monoclinic Bi4P3Se in Pm / GGA-PBEsol / V/N 25.4 A^3/atom
nitronium nitrate (N2O5) in P63/mmc / G0W0+BSE (remark: doubtful: the reference from which the result counts may be unsound) / exciton binding energy (lowest direct state) 1.780 eV
tetragonal triiron boride in I-42m / PBEsol+DMFT / largest screened d-shell local moment in the paramagnetic phase 0.968 Bohr magnetons / largest instantaneous d-shell moment m_inst 1.992 Bohr magnetons / mass enhancement m*/m 2.163
CdZnSeTe in Pmm2 / r²SCAN / isotropic shear modulus μ (Hill approximation) 19.84 GPa / Young's modulus (Voigt–Reuss–Hill average) 52.65 GPa / ν_H 0.327 / v_L (polycrystal) 3.711 km/s / transverse sound velocity v_t of the polycrystalline aggregate 1.882 km/s